Simulation summary

1. ordered TiIrSi₀.₇₅Ge₀.₂₅ (Pm): hybrid DFT (HSE06) (remark: doubtful: the cells may differ in a second way, such as a distortion that only some of them made, so their differences needn't come from the stated change) heat of formation -1.08 eV/atom
2. AuBaO₂ (R3̄m), (112̄0)-oriented surface, 4.2 Å film: DFT (r2SCAN) DOS within ~0.2 eV of EF 1.714 states/eV per atom